First-principles data

crystal  symmetry  system  functional  remark  result
Bi$_{2}$Te$_{2}$Se  R-3m, rhombohedral  biaxially strained by -4.5% in the (0001) plane  GFN1-xTB (tight binding)  -  wavenumber of the lowest-lying optical phonon at the Brillouin zone centre (negative if imaginary) 40.25 cm-1
Sn$_{3}$Si$_{5}$  P3m1, trigonal  -  PET-OMAD-S (machine-learned potential)  -  K$_{0}$ 63 GPa
SbFeO$_{2}$F$_{2}$  C2/c, monoclinic  biaxially strained by -1% in the (100) plane  LDA  doubtful: the k-points may have missed a band edge, or a crossing of bands  hole eff. mass (directional harmonic avg.) 1.482 m_0
silicon tetrafluoride (SiF$_{4}$)  -  two-dimensional crystal  PBE0  -  ionisation energy 12.9 eV